Calculated properties

Crystal & Space group & Method & Result \\
\hline
CsSbBrF$_{3}$ & P$\bar{1}$ & DFT-r2SCAN & mean atoms-in-molecules (AIM) charge on Cs 0.92 e; mean atoms-in-molecules (AIM) charge on Sb 2.06 e; mean atoms-in-molecules (AIM) charge on Br -0.68 e; mean atoms-in-molecules (AIM) charge on F -0.77 e \\
Pd$_{2}$Ir$_{2}$La$_{3}$Ge$_{4}$ & Immm & DFT-r2SCAN & mean atoms-in-molecules (AIM) charge on La 1.60 e; mean atoms-in-molecules (AIM) charge on Ir -0.89 e; mean atoms-in-molecules (AIM) charge on Pd -0.94 e; mean atoms-in-molecules (AIM) charge on Ge -0.29 e \\